Simulation summary

Compound & Symmetry & System & Method & Remark & Result \\
\hline
ordered PbS$_{0.5}$Se$_{0.5}$ & - & freestanding sheet, +2% uniaxial strain along a shortest lattice vector & vdW-DF-cx & doubtful & valence band maximum below the vacuum level 4.42 eV \\
orthorhombic Sn$_2$GeSiN$_4$ & Pmc2$_1$ & - & r2SCAN+rVV10 & doubtful & directionally averaged hole effective mass (harmonic mean) 0.433 m_0 \\